First-principles data

With r2SCAN meta-GGA, we obtain for SrRuO5 (P-1) a mass per unit volume of 4.10 g/cm³, an energy relative to the most stable decomposition products of 19 meV per atom and a cohesive energy of 4.72 eV atom⁻¹.
With r2SCAN meta-GGA, we obtain for pre-perovskite PbTiO3 (I4/m) a mass per unit volume of 6.84 g/cm³, an energy relative to the most stable decomposition products of 5 meV per atom and a cohesive energy of 5.74 eV atom⁻¹. Experiment gives PbTiO3 (P4mm) a density of 7.9 g/cm³ (single crystal).